DFT results

At the r²SCAN+rVV10 level, 119Sn Mössbauer spectroscopy of F₈NpSn₂ (C2/m, #12) shows an isomer shift against CaSnO3 or SnO2 (Sn) of 4.30 mm/s, a quadrupole splitting (Sn) of 1.49 mm/s, a field gradient Vzz (Sn) of -17.6 ×10²¹ V/m² and a field gradient's asymmetry (Sn) of 0.38. At the r2SCAN level, 119Sn Mössbauer spectroscopy of Al₃PdSc₃Sn₂ (P6̄2m, #189) shows an isomer shift against CaSnO3 or SnO2 (Sn) of 1.71 mm/s, a quadrupole splitting (Sn) of 0.94 mm/s, a field gradient Vzz (Sn) of -11.3 ×10²¹ V/m² and a field gradient's asymmetry (Sn) of 0.00. According to r²SCAN+rVV10, 119Sn Mössbauer spectroscopy of As₂SnTe₃Y₆ (C2/m, #12) has an isomer shift against CaSnO3 or SnO2 (Sn) of 1.88 mm/s, a quadrupole splitting (Sn) of -0.11 mm/s, a field gradient Vzz (Sn) of 1.32 ×10²¹ V/m² and a field gradient's asymmetry (Sn) of 0.11. At the r2SCAN level, the 119Sn Mössbauer spectrum of KNpSnBr6 (P-31c) shows an isomer shift against CaSnO3 or SnO2 (Sn) of 4.25 mm/s, a quadrupole splitting (Sn) of -0.01 mm/s, a field gradient Vzz (Sn) of 0.104 ×10²¹ V/m² and a field gradient's asymmetry (Sn) of 0.00. At the r2SCAN level, the 119Sn Mössbauer spectrum of Mg3Cu8Sn (R3m) shows an isomer shift against CaSnO3 or SnO2 (Sn) of 1.75 mm/s, a quadrupole splitting (Sn) of -0.07 mm/s, a field gradient Vzz (Sn) of 0.84 ×10²¹ V/m² and a field gradient's asymmetry (Sn) of 0.00. According to r²SCAN+rVV10, 119Sn Mössbauer spectroscopy of AgCuHgSe₄Sn (I4̄, #82) has an isomer shift against CaSnO3 or SnO2 (Sn) of 1.84 mm/s, a quadrupole splitting (Sn) of -0.15 mm/s, a field gradient Vzz (Sn) of 1.80 ×10²¹ V/m² and a field gradient's asymmetry (Sn) of 0.00. According to r2SCAN, 119Sn Mössbauer spectroscopy of Ga₂SnZn (Cmcm, #63) has an isomer shift against CaSnO3 or SnO2 (Sn) of 2.93 mm/s, a quadrupole splitting (Sn) of -0.08 mm/s, a field gradient Vzz (Sn) of 1.00 ×10²¹ V/m² and a field gradient's asymmetry (Sn) of 0.08. According to r2SCAN, 119Sn Mössbauer spectroscopy of Ca₃CoIn₃Sn₂ (P6̄2m, #189) has an isomer shift against CaSnO3 or SnO2 (Sn) of 2.07 mm/s, a quadrupole splitting (Sn) of -0.31 mm/s, a field gradient Vzz (Sn) of 3.76 ×10²¹ V/m² and a field gradient's asymmetry (Sn) of 0.02. At the r2SCAN level, 119Sn Mössbauer spectroscopy of Cr₂K₂S₆Sn (C2/m, #12) shows an isomer shift against CaSnO3 or SnO2 (Sn) of 1.23 mm/s, a quadrupole splitting (Sn) of 0.23 mm/s, a field gradient Vzz (Sn) of -2.57 ×10²¹ V/m² and a field gradient's asymmetry (Sn) of 0.70. At the r²SCAN+rVV10 level, the 119Sn Mössbauer spectrum of La6SnSe3S2 (C2/m) shows an isomer shift against CaSnO3 or SnO2 (Sn) of 2.04 mm/s, a quadrupole splitting (Sn) of 0.10 mm/s, a field gradient Vzz (Sn) of -1.18 ×10²¹ V/m² and a field gradient's asymmetry (Sn) of 0.42. At the r2SCAN level, the 119Sn Mössbauer spectrum of LaZrSn (P4/nmm) shows an isomer shift against CaSnO3 or SnO2 (Sn) of 1.77 mm/s, a quadrupole splitting (Sn) of -0.01 mm/s, a field gradient Vzz (Sn) of 0.127 ×10²¹ V/m² and a field gradient's asymmetry (Sn) of 0.00. According to r2SCAN, 119Sn Mössbauer spectroscopy of Pd₃Sn (Pmmn, #59) has an isomer shift against CaSnO3 or SnO2 (Sn) of 1.44 mm/s, a quadrupole splitting (Sn) of -0.23 mm/s, a field gradient Vzz (Sn) of 2.62 ×10²¹ V/m² and a field gradient's asymmetry (Sn) of 0.54. At the r2SCAN level, the 119Sn Mössbauer spectrum of MgIn12Sn6 (R-3) shows an isomer shift against CaSnO3 or SnO2 (Sn) of 2.66 mm/s, a quadrupole splitting (Sn) of -0.71 mm/s, a field gradient Vzz (Sn) of 8.00 ×10²¹ V/m² and a field gradient's asymmetry (Sn) of 0.63. According to r2SCAN, 119Sn Mössbauer spectroscopy of Hf₂Rh₃Sn (P3̄m1, #164) has an isomer shift against CaSnO3 or SnO2 (Sn) of 1.34 mm/s, a quadrupole splitting (Sn) of 0.24 mm/s, a field gradient Vzz (Sn) of -2.84 ×10²¹ V/m² and a field gradient's asymmetry (Sn) of 0.00. According to r2SCAN, 119Sn Mössbauer spectroscopy of AlAu₅Sn₂ (C2/m, #12) has an isomer shift against CaSnO3 or SnO2 (Sn) of 2.60 mm/s, a quadrupole splitting (Sn) of 0.66 mm/s, a field gradient Vzz (Sn) of -7.20 ×10²¹ V/m² and a field gradient's asymmetry (Sn) of 0.81. According to r²SCAN+rVV10, the 119Sn Mössbauer spectrum of C12H14F3NO4SSn (P-1) has an isomer shift against CaSnO3 or SnO2 (Sn) of 3.39 mm/s, a quadrupole splitting (Sn) of 3.01 mm/s, a field gradient Vzz (Sn) of -35.7 ×10²¹ V/m² and a field gradient's asymmetry (Sn) of 0.32. According to r2SCAN, the 119Sn Mössbauer spectrum of Y12SnSi4S28 (P1) has an isomer shift against CaSnO3 or SnO2 (Sn) of 1.05 mm/s, a quadrupole splitting (Sn) of -0.15 mm/s, a field gradient Vzz (Sn) of 1.76 ×10²¹ V/m² and a field gradient's asymmetry (Sn) of 0.39. At the r2SCAN level, 119Sn Mössbauer spectroscopy of Au₄BaSn₁₂ (Im3̄, #204) shows an isomer shift against CaSnO3 or SnO2 (Sn) of 2.23 mm/s, a quadrupole splitting (Sn) of 0.74 mm/s, a field gradient Vzz (Sn) of -8.38 ×10²¹ V/m² and a field gradient's asymmetry (Sn) of 0.62. At the r2SCAN level, the 119Sn Mössbauer spectrum of Mg2AgAu4Sn (R-3m) shows an isomer shift against CaSnO3 or SnO2 (Sn) of 2.04 mm/s, a quadrupole splitting (Sn) of -0.10 mm/s, a field gradient Vzz (Sn) of 1.16 ×10²¹ V/m² and a field gradient's asymmetry (Sn) of 0.00. At the r2SCAN level, 119Sn Mössbauer spectroscopy of delta-AuSn shows an isomer shift against CaSnO3 or SnO2 (Sn) of 2.40 mm/s, a quadrupole splitting (Sn) of -0.05 mm/s, a field gradient Vzz (Sn) of 0.55 ×10²¹ V/m² and a field gradient's asymmetry (Sn) of 0.00. At the r2SCAN level, the 119Sn Mössbauer spectrum of LaIrSn (Pnma) shows an isomer shift against CaSnO3 or SnO2 (Sn) of 1.72 mm/s, a quadrupole splitting (Sn) of 0.72 mm/s, a field gradient Vzz (Sn) of -7.86 ×10²¹ V/m² and a field gradient's asymmetry (Sn) of 0.81. At the r²SCAN+rVV10 level, 119Sn Mössbauer spectroscopy of C₁₈H₄₈Si₄Sn (R3, #146) shows an isomer shift against CaSnO3 or SnO2 (Sn) of 1.54 mm/s, a quadrupole splitting (Sn) of 0.17 mm/s, a field gradient Vzz (Sn) of -2.03 ×10²¹ V/m² and a field gradient's asymmetry (Sn) of 0.00. At the r2SCAN level, 119Sn Mössbauer spectroscopy of CaFeO₆Sn₂ (P4₂/nmc, #137) shows an isomer shift against CaSnO3 or SnO2 (Sn) of 0.10 mm/s, a quadrupole splitting (Sn) of 0.42 mm/s, a field gradient Vzz (Sn) of -4.85 ×10²¹ V/m² and a field gradient's asymmetry (Sn) of 0.49. According to r2SCAN, the 119Sn Mössbauer spectrum of SrMgAl2Sn (Imm2) has an isomer shift against CaSnO3 or SnO2 (Sn) of 1.85 mm/s, a quadrupole splitting (Sn) of 1.15 mm/s, a field gradient Vzz (Sn) of -13.8 ×10²¹ V/m² and a field gradient's asymmetry (Sn) of 0.20.